Simulation summary

orthorhombic LaAu [Pnma, No. 62]
functional: time-dependent LDA
energy of the dominant peak in the electron energy-loss spectrum from time-dependent DFT: 12.2 eV

Ca4MnO5 [C2/m]
functional: time-dependent LDA
energy of the dominant peak in the electron energy-loss spectrum from time-dependent DFT: 36.7 eV

LiRu2ZnP2 [P4mm]
functional: time-dependent LDA
energy of the dominant peak in the electron energy-loss spectrum from time-dependent DFT: 21.3 eV